DFT results

Q: What does r²SCAN give for a Hf atom (bonded to 6 O at 2.06 to 2.19 Å; 2.5 Å from the defect's centre; 3.0 Å into the monoclinic HfO2(010) from the electrode's outer plane) at C on O's site (1.0 Å outside the electrode's outer plane) in a stack of MIM structure with a monoclinic HfO₂(010) dielectric, TiN(001) electrodes and 7.5 × 10¹⁴ cm⁻² of excess O (remark: one small model of the interface; includes a wider rearrangement of the stack; atoms move off their sites)?
A: The Hf Bader charge (ground state) is 2.66 e and the electron gain on the core-hole atom in bands within about 1 eV of the Fermi level is 0.19.

Q: What does r2SCAN on r2SCAN+rVV10 geometries give for a surface Hf atom (bonded to 5 F and O, and to N of the adsorbate; 0.7 Å below the adsorbate-free surface's top heavy atom) beside intact adsorbed ZrCp(NMe2)3 on monoclinic HfO₂ (-111) surface after fluorination (18.3 × 10¹⁴ F atoms/cm²) (coverage 0.76 × 10¹⁴ cm⁻²) (remark: the surface is metastable, as it has a lower form; partly dissociated, with a bond stretched by over 18%; a bond of the surface opens; less sure, as electrons probably drifted into a level that the hole pulls down)?
A: The atoms-in-molecules (AIM) charge on Hf with the core vacancy present and its charge counted is 2.81 e.

Task: estimate the r2SCAN on r2SCAN+rVV10 geometries result for a Hf atom (in C7H11HfN; bonded to N and 5 C, and to 2 O of the surface) of the adsorbed product of the step O-H* + O-Hf(C5H5)(NMe2)2* → (O)2Hf(C5H5)(NMe2)* + HNMe2 (earlier: HfCp(NMe2)3 binds at O-H and loses NMe2 as HNMe2) on hydroxylated hexagonal La₂O₃(0001) (10.0 OH/nm²) (coverage 0.83 × 10¹⁴ cm⁻²) (remark: one of several forms of this termination; the surface is metastable, as it has a lower form; the product may have lower forms; a little less sure, as it converged slowly).
Answer: atoms-in-molecules (AIM) charge on Hf with the core vacancy present and its charge counted 2.36 e and Bader electron gain ΔN of the adsorbate in response to core ionization (overestimates the transferred charge) 0.48

Q: What does r²SCAN give for the (Al(Hf)–F(O)) defect complex in ZrHfO₄ (Pc) (polar orthorhombic phase, Hf and Zr in alternate (001) planes, charge -2, on the O site with 2 Hf at 2.04 to 2.13 Å and 1 Zr at 2.17 Å, atom: Hf with 6 O at 2.01 to 2.25 Å and 1 F at 2.37 Å, 2.4 Å from the defect)?
A: The net Bader charge on Hf in the ground state is 2.64 e and the Δq_Bader(Hf) relative to the pristine bulk is -0.02 e.